Calculated properties

We ran LAK on LaB2C2 in I4/mcm and found that its electronic density of states near the Fermi level (within about 0.2 eV) is 0.156 states/eV per atom.
We ran HSE06 on In4NAs3 in Amm2 (-2.25% biaxial strain in the (001) plane, other dimensions held) and found that its electronic density of states near the Fermi level (within about 0.2 eV) is 0.078 states/eV per atom, its E_strained − E_unstrained is 12.11 meV/atom and its average in-plane stress (tensile positive) is -3.621 GPa.
When Si7C in P-4m2 (-0.5% biaxial strain in the (001) plane) is calculated with optB88-vdW, the electronic density of states near the Fermi level (within about 0.2 eV) is 0.028 states/eV per atom, the E_strained − E_unstrained is 0.537 meV/atom and the average in-plane stress (tensile positive) is -0.933 GPa.
When Co2AlSi in Fm-3m (-0.8% biaxial strain in the (110) plane) is calculated with r2SCAN, the electronic density of states near the Fermi level (within about 0.2 eV) is 0.251 states/eV per atom, the mean Fermi velocity ⟨vF⟩ is 7.136 10⁵ m/s, the spin polarisation near the Fermi level is 56.26 %, the max. atomic spin moment ms is 0.729 Bohr magnetons, the E_strained − E_unstrained is 1.926 meV/atom and the average in-plane stress (tensile positive) is -3.681 GPa.
When TiN in Pm-3m is calculated with SCAN (remark: doubtful: the cell isn't fully relaxed), the electronic density of states near the Fermi level (within about 0.2 eV) is 0.477 states/eV per atom, the spin polarisation near the Fermi level is -15.70 % and the max. atomic spin moment ms is 0.351 Bohr magnetons.
When Pd4Ag3 in I4/mmm is calculated with HISS, the electronic density of states near the Fermi level (within about 0.2 eV) is 0.326 states/eV per atom.
When CdHg2STe2 in C222 is calculated with PBEsol, the electronic density of states near the Fermi level (within about 0.2 eV) is 0.031 states/eV per atom.
We ran PBEsol on Pd2In3 in P-3m1 (+2.4% uniaxial strain along [0001], other dimensions held) and found that its electronic density of states near the Fermi level (within about 0.2 eV) is 0.298 states/eV per atom and its uniaxial stress (tension positive) is 4.091 GPa.
We ran r2SCAN on ScAg2Zn3 in P6/mmm and found that its electronic density of states near the Fermi level (within about 0.2 eV) is 0.448 states/eV per atom, its direction-averaged ωp is 4.898 eV, its free-carrier plasma energy in the ab plane is 4.261 eV, its bare c-axis plasma frequency ωp,c is 5.973 eV, its (ρλ)_avg over directions is 13.65 10⁻¹⁶ Ω m² and its basal-plane resistivity scaling figure of merit (ρ0λ) is 16.29 10⁻¹⁶ Ω m².
When NbNi in P4/mmm (on the lattice of VNi) is calculated with LDA, the electronic density of states near the Fermi level (within about 0.2 eV) is 0.576 states/eV per atom, the mean Fermi velocity ⟨vF⟩ is 6.068 10⁵ m/s and the max. atomic spin moment ms is 0.000 Bohr magnetons.
When NbSiC2 in R3m is calculated with LAK, the electronic density of states near the Fermi level (within about 0.2 eV) is 0.438 states/eV per atom and the mean Fermi velocity ⟨vF⟩ is 3.381 10⁵ m/s.
When Ag5Zn in P-6m2 is calculated with LAK, the electronic density of states near the Fermi level (within about 0.2 eV) is 0.289 states/eV per atom.
We ran LDA on CrAuTe4 in P2/m (remark: not the ground state) and found that its electronic density of states near the Fermi level (within about 0.2 eV) is 0.332 states/eV per atom, its spin polarisation near the Fermi level is -31.55 % and its max. atomic spin moment ms is 2.838 Bohr magnetons.
When Hf4Co in I4/m (at 6 GPa) is calculated with OFR2, the electronic density of states near the Fermi level (within about 0.2 eV) is 1.006 states/eV per atom.
When TiNbRu3Ga in Amm2 is calculated with WC, the electronic density of states near the Fermi level (within about 0.2 eV) is 0.202 states/eV per atom.
We ran SOGGA on BaMg2AgSi in I4mm and found that its electronic density of states near the Fermi level (within about 0.2 eV) is 0.434 states/eV per atom.
We ran LDA on Mg2CoPtCu4 in I4/mmm (remark: not the ground state) and found that its electronic density of states near the Fermi level (within about 0.2 eV) is 0.543 states/eV per atom, its spin polarisation near the Fermi level is -56.80 % and its max. atomic spin moment ms is 0.838 Bohr magnetons.
We ran HSE06 on AgAl3 in P2/c (remark: doubtful: the k-mesh, or the interpolation on it, may be too coarse) and found that its electronic density of states near the Fermi level (within about 0.2 eV) is 0.345 states/eV per atom.
We ran HSE12 on HfAgZn2 in F-43m and found that its electronic density of states near the Fermi level (within about 0.2 eV) is 0.281 states/eV per atom, its mean Fermi velocity ⟨vF⟩ is 8.726 10⁵ m/s, its Voigt–Reuss–Hill shear modulus is 32.37 GPa, its aggregate Young's modulus Y (VRH) is 88.54 GPa, its elastic stiffness c11 is 130.3 GPa and its elastic stiffness c12 is 102.1 GPa.
When TaCu2 in Immm is calculated with PBEsol, the electronic density of states near the Fermi level (within about 0.2 eV) is 0.383 states/eV per atom, the mean Fermi velocity ⟨vF⟩ is 4.697 10⁵ m/s, the direction-averaged ωp is 4.934 eV and the (ρλ)_avg over directions is 13.99 10⁻¹⁶ Ω m².
When Nb2PtSi2 in Immm (on the lattice of Nb2NiSi2) is calculated with HSE06, the electronic density of states near the Fermi level (within about 0.2 eV) is 0.254 states/eV per atom.
We ran r2SCAN on LaPt3 in Pm-3m and found that its electronic density of states near the Fermi level (within about 0.2 eV) is 0.569 states/eV per atom, its direction-averaged ωp is 5.185 eV and its (ρλ)_avg over directions is 12.97 10⁻¹⁶ Ω m².
When Ti2Zn in P-62m is calculated with HSEsol (remark: doubtful: the cell's symmetry or starting geometry may have kept it from a lower structure), the electronic density of states near the Fermi level (within about 0.2 eV) is 1.015 states/eV per atom.
When MgPd2Ga in P4/mmm is calculated with HSE06 (remark: doubtful: it relaxed to a cell whose proportions differ from the given one's by over 8%), the electronic density of states near the Fermi level (within about 0.2 eV) is 0.273 states/eV per atom and the mean Fermi velocity ⟨vF⟩ is 9.672 10⁵ m/s.
We ran LDA on FeCo2AlC in P4/mmm (-1% biaxial strain in the (100) plane) and found that its electronic density of states near the Fermi level (within about 0.2 eV) is 0.970 states/eV per atom, its spin polarisation near the Fermi level is -10.25 % and its max. atomic spin moment ms is 0.123 Bohr magnetons.
We ran optPBE-vdW on BaAuGa2Al in I-4m2 and found that its electronic density of states near the Fermi level (within about 0.2 eV) is 0.451 states/eV per atom.
When YRhBC in P4/nmm is calculated with optB88-vdW, the electronic density of states near the Fermi level (within about 0.2 eV) is 0.399 states/eV per atom.
We ran r2SCAN on NbCu2Al in P4mm and found that its electronic density of states near the Fermi level (within about 0.2 eV) is 0.338 states/eV per atom, its mean Fermi velocity ⟨vF⟩ is 6.162 10⁵ m/s, its direction-averaged ωp is 5.223 eV, its free-carrier plasma energy in the ab plane is 5.460 eV, its bare c-axis plasma frequency ωp,c is 4.713 eV and its (ρλ)_avg over directions is 12.24 10⁻¹⁶ Ω m².
We ran HSE06 on CrIr3 in Pm-3m (remark: doubtful) and found that its electronic density of states near the Fermi level (within about 0.2 eV) is 0.505 states/eV per atom, its spin polarisation near the Fermi level is 38.07 % and its max. atomic spin moment ms is 3.008 Bohr magnetons.
We ran r2SCAN on NbNi2Ag in P4/mmm and found that its electronic density of states near the Fermi level (within about 0.2 eV) is 0.739 states/eV per atom and its mean Fermi velocity ⟨vF⟩ is 3.872 10⁵ m/s.
We ran rSCAN on TaCo2Sb2 in P-3m1 and found that its electronic density of states near the Fermi level (within about 0.2 eV) is 0.602 states/eV per atom.
When MgY3O in Pm-3m is calculated with PBEsol, the electronic density of states near the Fermi level (within about 0.2 eV) is 0.627 states/eV per atom, the Voigt–Reuss–Hill shear modulus is 50.31 GPa, the aggregate Young's modulus Y (VRH) is 122.8 GPa, the elastic stiffness c11 is 133.5 GPa, the elastic stiffness c12 is 43.17 GPa and the elastic stiffness c44 is 54.06 GPa.